Calculated properties

Sr2Au5Ge (I4mm, no. 107) by r2SCAN → L* (CIELAB colour) 80, CIELAB a* 5, b* coordinate in CIELAB colour space -4, chroma (C*_ab) 6
HfPd7As2 (I4/mmm) by r2SCAN → L* (CIELAB colour) 79, CIELAB a* 2, b* coordinate in CIELAB colour space -1, chroma (C*_ab) 3
Ti2VB4 (Immm, no. 71) by r2SCAN → L* (CIELAB colour) 76, CIELAB a* 1, b* coordinate in CIELAB colour space 5, chroma (C*_ab) 5
ZrAg5 (C2/m, no. 12) by r2SCAN → L* (CIELAB colour) 82, CIELAB a* 0.00, b* coordinate in CIELAB colour space 5, chroma (C*_ab) 5
Hf5Nb (P-62m, no. 189) by r2SCAN → L* (CIELAB colour) 82, CIELAB a* -3, b* coordinate in CIELAB colour space 2, chroma (C*_ab) 3
Ni8Al2P (Immm, no. 71) by r2SCAN → L* (CIELAB colour) 80, CIELAB a* 1, b* coordinate in CIELAB colour space 6, chroma (C*_ab) 6
BiSb3 (Pmm2, no. 25) by r2SCAN+rVV10 → L* (CIELAB colour) 91, CIELAB a* -1, b* coordinate in CIELAB colour space -1, chroma (C*_ab) 1
SrAg2Zn10 (Fmmm, no. 69) by r2SCAN → L* (CIELAB colour) 89, CIELAB a* 1, b* coordinate in CIELAB colour space 2, chroma (C*_ab) 2
BaLa5In4 (P4/mmm) by r2SCAN → L* (CIELAB colour) 81, CIELAB a* -3, b* coordinate in CIELAB colour space 1, chroma (C*_ab) 3
Mg3Pt (P6_3/mmc, no. 194) by r2SCAN → L* (CIELAB colour) 81, CIELAB a* -1, b* coordinate in CIELAB colour space -1, chroma (C*_ab) 1
RhAuZn2 (P4/mmm, no. 123) by r2SCAN → L* (CIELAB colour) 75, CIELAB a* 3, b* coordinate in CIELAB colour space -1, chroma (C*_ab) 3
La2ZnGa3Al4 (P-4m2) by r2SCAN → L* (CIELAB colour) 81, CIELAB a* 1, b* coordinate in CIELAB colour space 0.00, chroma (C*_ab) 1
Y2RhB6 (Pbam, no. 55) by r2SCAN → L* (CIELAB colour) 72, CIELAB a* -1, b* coordinate in CIELAB colour space 0.00, chroma (C*_ab) 1
Sc3Si2 (P4/mbm, no. 127) by r2SCAN → L* (CIELAB colour) 76, CIELAB a* -3, b* coordinate in CIELAB colour space 2, chroma (C*_ab) 4
Y5Ir2Zn (I4/mcm, no. 140) by r2SCAN → L* (CIELAB colour) 80, CIELAB a* 1, b* coordinate in CIELAB colour space 2, chroma (C*_ab) 2
Sc3RuGaAl2Ge2 (Amm2, no. 38) by r2SCAN → L* (CIELAB colour) 74, CIELAB a* 3, b* coordinate in CIELAB colour space -5, chroma (C*_ab) 6
NbMnRuAl (F-43m, no. 216) by r2SCAN → L* (CIELAB colour) 78, CIELAB a* -3, b* coordinate in CIELAB colour space 5, chroma (C*_ab) 6
Sr3W2N6 (I4/mmm) by r2SCAN → L* (CIELAB colour) 61, CIELAB a* 0.00, b* coordinate in CIELAB colour space -4, chroma (C*_ab) 4
Ba3InAlGe2 (Imm2) by r2SCAN → L* (CIELAB colour) 71, CIELAB a* 0.00, b* coordinate in CIELAB colour space -2, chroma (C*_ab) 2
Y4Sc3S8 (C2/m, no. 12) by r2SCAN → L* (CIELAB colour) 54, CIELAB a* 39, b* coordinate in CIELAB colour space 39, chroma (C*_ab) 55
CaAgO2 (Pmma, no. 51) by r2SCAN → L* (CIELAB colour) 72, CIELAB a* 5, b* coordinate in CIELAB colour space 11, chroma (C*_ab) 12
Pd5Sb2Te2 (C2/m, no. 12) by r2SCAN → L* (CIELAB colour) 83, CIELAB a* 1, b* coordinate in CIELAB colour space 5, chroma (C*_ab) 5
Y6Pd2In (Immm) by r2SCAN → L* (CIELAB colour) 78, CIELAB a* -1, b* coordinate in CIELAB colour space 6, chroma (C*_ab) 6
Hf3RhN (Cmcm) by r2SCAN → L* (CIELAB colour) 77, CIELAB a* -1, b* coordinate in CIELAB colour space 8, chroma (C*_ab) 8